DFT-PBEsol predicts that CrIn₂O₄ in Fd3̄m, no. 227 (remark: not the ground state) has a largest atomic spin magnetic moment of 2.874 μB.
DFT (LDA) gives HfZrO₄ in Pmmn, no. 59 (+0.5% uniaxial strain along [100]) an average volume per atom of 10.7 Å³/atom.
LAK gives ReO3-type WO₃ (remark: doubtful: it includes the strain energy of another functional's geometry) an E_form of -2.33 eV atom⁻¹. In experiments on it, the formation enthalpy is -843 kJ/mol (ReO3 type).
DFT-r2SCAN gives a nanosheet of ZrTe₂ an electron work function of 4.97 eV.